Calculations on HgIn<sub>2</sub>Te<sub>2</sub>Se<sub>2</sub> (P2) with RPA@r2SCAN yield a mixing enthalpy with respect to P-42m HgIn<sub>2</sub>Se<sub>4</sub> and P-42m HgIn<sub>2</sub>Te<sub>4</sub> of 7.777 meV per atom. Calculations on CaNiN (P42/mmc) with optB86b-vdW yield an E<sub>form</sub> of -0.82 eV/atom. With PET-OMat-S (machine-learned potential), we obtain for Ta<sub>4</sub>ZnAlN<sub>2</sub> (P-6m2) (remark: without LO-TO splitting) a highest optical phonon frequency at Γ of 593 cm^-1. With r²SCAN, we obtain for RuIn<sub>3</sub> (P4<sub>2</sub>/mnm) (under biaxial strain of -1.2% in the (110) plane) a calculated direct band gap of 0.648 eV. With HSE, we obtain for ordered Sn<sub>0.4</sub>Ge<sub>0.6</sub> (R3m) an E<sub>form</sub> of 0.05 eV/atom. With Stillinger-Weber (force field), we obtain for HgZnSeTe (P3m1) a bulk modulus B of 53 GPa. With GGA-PBEsol, we obtain for Zn<sub>2</sub>Cu (P4/nmm) a minimum optical phonon frequency ω<sub>min</sub> at the Γ point (imaginary modes negative) of 77.83 cm^-1. Calculations on Ba<sub>5</sub>P<sub>4</sub> (Cmce) with r²SCAN yield a static relative permittivity of 23.7. Calculations on ScZrTaO6 (P42nm) (+2.4% biaxial strain in the (001) plane) with MACE-MPA-0+D3(BJ) (machine-learned potential) yield a minimum optical phonon frequency ω<sub>min</sub> at the Γ point (imaginary modes negative) of 47.61 cm^-1. With r2SCAN+D3(BJ)-ATM+SOC, we obtain for tetragonal yttrium disilicide (+3% strain along the [100] axis, no transverse cell relaxation) a N(E) within ~0.2 eV of E<sub>F</sub> of 0.420 states/eV per atom, a strain energy of 6.623 meV per atom and a uniaxial stress (tension positive) of 3.315 GPa. With r²SCAN, we obtain for NbRuMo<sub>2</sub> (F-43m) a mean atomic volume of 15.7 Å^3/atom. With HSE, we obtain for Rb<sub>4</sub>AgH<sub>5</sub> (R-3m) (keeping the Rb<sub>4</sub>KH<sub>5</sub> lattice) a calculated direct band gap of 2.450 eV. Calculations on Mg<sub>2</sub>Zn<sub>2</sub>S<sub>3</sub>Te (R3m) with SOGGA yield a calculated VBM–CBM gap of 0.17 eV. Calculations on Be<sub>2</sub>Al<sub>2</sub>Si<sub>2</sub>P<sub>5</sub>N (P1) with PET-OMat-S+D3(BJ) (machine-learned potential) yield an arithmetic mean of the Voigt and Reuss shear moduli of 62.56 GPa, a polycrystalline Young's modulus (Hill) of 156.1 GPa, a highest phonon frequency at q = 0 for the cell used in the calculation of 705.5 cm^-1, a mixing enthalpy with respect to Cc BeAlSiN<sub>3</sub> and Cc BeAlSiP<sub>3</sub> of 130.5 meV per atom, a polycrystalline Poisson's ratio ν (Hill average) of 0.248 and a longitudinal sound velocity v<sub>l</sub> (polycrystalline) of 8.419 km/s. Calculations on ScIn<sub>2</sub>N<sub>3</sub> (P3m1) with GGA-PBEsol (remark: without LO-TO splitting) yield a highest optical phonon frequency at Γ of 616 cm^-1. Calculations on Mn<sub>3</sub>Pb (Pm-3m) with r²SCAN (remark: not the ground state) yield a mass per unit volume of 8.472 g cm⁻³, a mean NN distance of 2.954 Å, a unit-cell parameter a of 4.178 Å and a mean distance between the lead site and the 12 closest atoms of 2.954 Å. With r²SCAN, we obtain for Au<sub>3</sub>Zn (I4/mmm) a mass per unit volume of 16.33 g cm⁻³, a mean NN distance of 2.838 Å, a unit-cell parameter a of 4.013 Å, a cell length c of 8.287 Å and a mean distance between the gold site and the 12 closest atoms of 2.869 Å. With HSE, we obtain for PbSnSSe (P21/m) (remark: doubtful) a harmonic mean of the directional hole effective masses of 0.157 m0. Calculations on rubidium azide (R-3m) (keeping the KN<sub>3</sub> lattice) with GW (G0W0@HSE06) yield a calculated direct band gap of 7.545 eV. With DSH, we obtain for InAgCl4 (No. 82) (keeping the NaInCl4 lattice) a calculated VBM–CBM gap of 5.87 eV. Calculations on magnesium acetylide (P4<sub>2</sub>/mnm) (under biaxial strain of -0.5% in the (001) plane) with GGA-PBEsol yield a mean atomic volume of 12.5 Å^3/atom. With HSE, we obtain for HfPd2Si (P63/mmc) (remark: doubtful: it includes the strain energy of another functional's geometry) an E<sub>form</sub> of -0.88 eV/atom. Calculations on NaCdBi (F-43m) with GGA-PBEsol yield an arithmetic mean of the Voigt and Reuss shear moduli of 14.39 GPa, a polycrystalline Young's modulus (Hill) of 37.48 GPa, an elastic constant C<sub>11</sub> of 48.82 GPa, an elastic constant C<sub>12</sub> of 22.96 GPa, an elastic constant C<sub>44</sub> of 15.45 GPa and a polycrystalline Poisson's ratio ν (Hill average) of 0.302. Calculations on ZnZrNi<sub>2</sub> (P4/mmm) with DFT-LDA (remark: without LO-TO splitting) yield a highest optical phonon frequency at Γ of 221 cm^-1.